1. lanthanum cobalt antimonide (LaCoSb<sub>2</sub>) in #129: WC theoretical E<sub>g</sub> 0.00 eV
2. C<sub>28</sub>H<sub>20</sub>N<sub>2</sub>O<sub>2</sub>S<sub>2</sub> in #14, at p = 2 GPa: HSE06+D3(BJ) theoretical E<sub>g</sub> 1.67 eV
3. Mg3Al2Se6 in R3: r2SCAN meta-GGA theoretical E<sub>g</sub> 2.75 eV
4. Ba<sub>5</sub>ZnCd<sub>5</sub> intermetallic in #38, +2% isotropic strain within the (001) plane: MS-B86bl theoretical E<sub>g</sub> 0.00 eV